Calculated properties

Formula  Symmetry  Case  Method  Result
LaPdSn  P-62m  -  PBEsol with spin–orbit coupling  λ_e-ph 0.16; relative contribution of the three lowest phonon branches to λ 24 %; T_c 0.00 K; T_c^aniso 0.00 K; phonon-enhanced Sommerfeld coefficient 2.1 mJ/(K² mol of formula units); N(E_F) for both spins 0.26 per eV per atom
Al5C3N  P6_3/mmc  conduction-band electrons  HSE06 with spin–orbit coupling  absolute Seebeck coefficient S(T = 300 K) at doping level N = 1e+21 cm⁻³ -27 μV/K